DFT results

formula  space group  case  functional  calculated E_gap [eV]
TaPdZn2  P4/mmm  -  r2SCAN  0.0
orthorhombic GeSiO₄(010) slab  Cmmm  d_slab = 12.3 Å  HSE06  4.4
Ca3ZnAl3Sn2  P-62m  (10-10) surface, 6.3 Å film  HSE06  0.0
monoclinic SnGe₃(100) slab  C2  4.2-Å-thick slab passivated with hydrogen  HISS  2.7
orthorhombic Ti₅Mn₃In  Imm2  -  BEEF-vdW  0.0
orthorhombic Pb₂CdS₃(100) slab  Imm2  d_slab = 4.2 Å  PBEsol  1.8
cubic Sc₆Al₂O(111) slab  Fm3̄m  d_slab = 10.1 Å  HSE06  0.0
monoclinic RuRh₂Co₂Al₅(010) slab  Cm  d_slab = 8.2 Å  optB86b-vdW  0.0
SrRuGa  -  (101) surface slab, ca. 8 Å thick, in the ordered crystal's own setting, outermost Ga sites occupied by Sn  HISS  0.0
monoclinic KRb₅Br₆  Cm  -  GW (G0W0@PBE)  6.5
orthorhombic TlO4Cl  Pnma  (100) surface, 9.3 Å film  HISS  6.9
rhombohedral BaHfAs₂(112̄0) slab  R3̄m  d_slab = 6.0 Å  r2SCAN+SOC  0.0
orthorhombic Ag₂SiSeTe₂  Cmc2₁  -  mBEEF  0.7
orthorhombic Cu₂InAlS₄  Fmm2  -  HLE16  1.7
Pd2CuIn4  R-3m  (10-11) surface, 10.9 Å film  HSEsol  0.0
monoclinic CaOCl  C2/m  -  r2SCAN0  6.2